Simulation summary

[r²SCAN] tetragonal CrAgAl2 [P4/mmm, #123]: worst-axis ρ0λ = 19.9 ×10⁻¹⁶ Ω m²
[r2SCAN+rVV10] hexagonal ZnBi [P63/mmc, #194]: worst-axis ρ0λ = 12.3 ×10⁻¹⁶ Ω m²